First-principles data

CrMoN2 (P-3m1, No. 164), P-3m1 chemical order, 25% hetero-pairs by r2SCAN meta-GGA (remark: doubtful: it includes the strain energy of another functional's geometry) → relative energy E_rel (reference: Cc ordering) 9.481 meV atom⁻¹
VTa2C3 (P-3m1, No. 164) by r2SCAN meta-GGA → density of electronic states g(E) within roughly 0.2 eV on either side of the Fermi level 0.398 states/eV per atom
TiVSe2Te2, 2D form by DFT (PBEsol) (remark: doubtful) → WF 4.71 eV
Na2Nb2O3S3 (R3, No. 146) by DFT (PBEsol) → calculated lowest direct bandgap 1.062 eV